Within MS1, NiPd<sub>4</sub>Fe<sub>4</sub>Mn (P4mm, no. 99) is found to have a net magnetic moment μ of 1.8 μ_B/atom.